First-principles data

We ran r2SCAN on Sr₃P₄ (Fdd2) (remark: doubtful) and found that its hole conductivity effective mass (directional harmonic mean) is 1.290 m₀. When AgScTe2 (P4/mmm) (at 1 GPa) is calculated with MS2 (remark: doubtful: it includes the strain energy of another functional's geometry), the enthalpy relative to the P4̄m2 phase is -94.76 meV per atom.